Simulation summary

With r²SCAN, we obtain for a Ga atom (bonded to 4 O; 3.83 Å from the defect) at an O vacancy (charge +2; the missing O was bonded to 1 In, 1 Ga and 2 Zn; nearest metals Ga at 2.5 Å, In at 2.6 Å, Zn at 2.6 Å, Zn at 3.4 Å and Ga at 3.5 Å) in amorphous indium gallium zinc oxide with an atomic ratio of In:Ga:Zn = 1:2:1 (remark: such values missed their lab check; a learned potential made the glass; the sign means little, as η is near 1) a quadrupole coupling C_Q of ⁷¹Ga of -24.8 MHz and a field-gradient asymmetry η of 1. With r²SCAN, we obtain for a Ga atom (bonded to 4 O; 2.72 Å from the defect) at interstitial H (charge -1; as H on metal; nearest metals Ga at 1.5 Å, Ga at 2.7 Å, Ga at 2.8 Å, Ga at 3.2 Å and Zn at 3.4 Å) in amorphous Ga-Zn-O with Ga:Zn = 5:1 (remark: such values missed their lab check; a learned potential made the glass; usually not the lowest form at this charge) a quadrupole coupling C_Q of ⁷¹Ga of -23.5 MHz and a field-gradient asymmetry η of 0.71. Calculations on a Ga atom (bonded to 5 O at 1.89 to 2.12 Å) in amorphous In-Ga oxide (In:Ga = 1:2) (defect-free, quenched sample 5) with r2SCAN with semicore states (remark: such values missed their lab check; a learned potential made the glass) yield a quadrupole coupling C_Q of ⁷¹Ga of -23.7 MHz. Calculations on a Ga atom (neighbours O at 1.80, 1.84, 1.88 and 1.90 Å; nearest metal Ga at 2.87 Å; 1.88 Å from the defect) at an O vacancy (charge +2; the missing O was bonded to 2 Ga and 1 Zn; nearest metals Ga at 1.9 Å, Zn at 2.1 Å, Ga at 2.6 Å, Ga at 3.4 Å and Ga at 3.4 Å) in amorphous In-Ga-Zn oxide (In:Ga:Zn = 1:4:1) with HSE06 on r2SCAN geometries (remark: such values missed their lab check; a learned potential made the glass; includes a lasting rearrangement of the glass) yield a quadrupole coupling C_Q of ⁷¹Ga of 28.4 MHz and a field-gradient asymmetry η of 0.44. With LAK on r2SCAN geometries, we obtain for a Ga atom (neighbours O at 1.76, 1.78 and 1.80 Å; nearest metal Zn at 3.00 Å; 2.09 Å from the defect) at an O vacancy (charge +2; the missing O was bonded to 2 Ga and 1 Zn; nearest metals Ga at 2.1 Å, Zn at 2.6 Å, Zn at 3.0 Å, Ga at 3.3 Å and Zn at 3.4 Å) in amorphous Ga-Zn-O with Ga:Zn = 1:5 (remark: such values missed their lab check; a learned potential made the glass) a quadrupole coupling C_Q of ⁷¹Ga of 64.8 MHz and a field-gradient asymmetry η of 0.27. Calculations on a Ga atom (bonded to 4 O; 3.36 Å from the defect) at an O vacancy (charge +2; the missing O was bonded to 4 Zn; nearest metals Zn at 2.3 Å, Zn at 2.5 Å, Zn at 2.7 Å, Zn at 2.7 Å and Ga at 3.3 Å) in amorphous Ga-Zn-O with Ga:Zn = 1:1 with HSE06 on r2SCAN geometries (remark: such values missed their lab check; a learned potential made the glass) yield a quadrupole coupling C_Q of ⁷¹Ga of -9.1 MHz. Calculations on a Ga atom (with a share of the trapped electrons; neighbours O at 1.89, 1.95 and 2.00 Å; nearest metal Ga at 2.48 Å; 1.83 Å from the defect) at an O vacancy holding one H (charge -1; as H on metal; the missing O was bonded to 3 Ga; nearest metals Ga at 1.5 Å, Ga at 1.8 Å, Ga at 2.2 Å, Ga at 3.3 Å and Ga at 3.4 Å) in amorphous Ga2O3 with r²SCAN (remark: such values missed their lab check; a learned potential made the glass; metals trap two of the electrons; the sign means little, as η is near 1) yield a quadrupole coupling C_Q of ⁷¹Ga of 16.8 MHz and a field-gradient asymmetry η of 0.98. Calculations on a Ga atom (bonded to 4 O at 1.79 to 1.89 Å) (the lower in coupling of 2 such) in amorphous In-Ga-O with In:Ga = 1:5 (defect-free, melt-quenched sample 6) with LAK on r2SCAN geometries (remark: such values missed their lab check; a learned potential made the glass) yield a quadrupole coupling C_Q of ⁷¹Ga of -20.2 MHz. Calculations on a Ga atom (bonded to 4 O; 3.58 Å from the defect) at an O vacancy holding two H (charge +2; as one H on metal and a hydroxyl; the missing O was bonded to 2 Ga and 1 Zn; nearest metals Zn at 1.7 Å, Ga at 1.8 Å, Ga at 3.1 Å, Ga at 3.3 Å and Ga at 3.3 Å) in amorphous Ga-Zn oxide (Ga:Zn = 2:1) with r²SCAN (remark: such values missed their lab check; a learned potential made the glass; includes a lasting rearrangement of the glass) yield a quadrupole coupling C_Q of ⁷¹Ga of -15.1 MHz and a field-gradient asymmetry η of 0.44. With HSE06 on r2SCAN geometries, we obtain for a Ga atom (bonded to 5 O; 3.34 Å from the defect) at interstitial H (charge -1; as H on metal; nearest metals In at 1.9 Å, In at 1.9 Å, Ga at 2.6 Å, In at 3.2 Å and Ga at 3.3 Å) in amorphous In-Ga-O with In:Ga = 2:1 (remark: such values missed their lab check; a learned potential made the glass; usually not the lowest form at this charge; includes a lasting rearrangement of the glass) a quadrupole coupling C_Q of ⁷¹Ga of -24.4 MHz. With HSE06 on r2SCAN geometries, we obtain for a Ga atom (bonded to 4 O; 1.71 Å from the defect) at an O vacancy holding one H (charge +1; as H on metal; the missing O was bonded to 2 Ga and 1 Zn; nearest metals Ga at 1.7 Å, Ga at 1.7 Å, Zn at 2.6 Å, Ga at 3.5 Å and Zn at 3.5 Å) in amorphous indium gallium zinc oxide with an atomic ratio of In:Ga:Zn = 2:3:1 (remark: such values missed their lab check; a learned potential made the glass; includes a lasting rearrangement of the glass) a quadrupole coupling C_Q of ⁷¹Ga of 11.5 MHz. With r2SCAN with semicore states, we obtain for a Ga atom (bonded to 4 O at 1.82 to 1.97 Å) in amorphous indium gallium zinc oxide with an atomic ratio of In:Ga:Zn = 5:1:6 (defect-free, melt-quenched sample 6) (remark: such values missed their lab check; a learned potential made the glass) a quadrupole coupling C_Q of ⁷¹Ga of 27.1 MHz.